Computed values

* CdZn3Se3Te (Cm), -3.6% uniaxial strain along [010], other dimensions held: PBE uniaxial stress (+ tensile, − compressive) -3.055 GPa
* MgZnO2 (P3m1), +1.2% uniaxial strain along [0001]: rev-vdW-DF2 uniaxial stress (+ tensile, − compressive) 1.365 GPa
* SnWO5 (Pm), under uniaxial strain of -3.6% in the [001] direction, other dimensions fixed: PBE uniaxial stress (+ tensile, − compressive) -6.491 GPa
* PdNi2 (Immm), -0.75% uniaxial deformation along [001]: PBE (remark: doubtful) uniaxial stress (+ tensile, − compressive) -1.251 GPa
* ordered Ge1.5Si1.5N4 (R3), -3.6% uniaxial deformation along [0001]: PBEsol uniaxial stress (+ tensile, − compressive) -15.99 GPa
* FeI3O9 (P63), +0.8% uniaxial deformation along [0001]: PBE (remark: not the ground state) uniaxial stress (+ tensile, − compressive) 0.167 GPa
* Ba2ZrSnO6 (P4/mmm), under uniaxial strain of -3% in the [001] direction, other dimensions fixed: PBEsol uniaxial stress (+ tensile, − compressive) -10.72 GPa
* ordered Sn0.5Ge0.5Si2N4 (Pm), under uniaxial strain of +2.4% in the [100] direction, other dimensions fixed: PBE uniaxial stress (+ tensile, − compressive) 6.298 GPa
* Ag3Cu9Sn4 (Pm), under uniaxial strain of +4.5% in the [001] direction, other dimensions fixed: RPBE uniaxial stress (+ tensile, − compressive) 4.124 GPa
* willemite-II Si3N4, +2.4% uniaxial deformation along [111]: PBE uniaxial stress (+ tensile, − compressive) 11.30 GPa